DFT (LDA) gives AuNi3 (R-3m) (remark: doubtful: it includes the strain energy of another functional's geometry) a ΔHf of 0.24 eV per atom.